According to r2SCAN+D3(BJ)-ATM, Rb2SiSb2 (Ibam) (biaxially strained by +0.5% in the (010) plane) has a strain energy of 0.301 meV/atom and a mean in-plane stress σ_∥ (positive = tensile) of 0.247 GPa.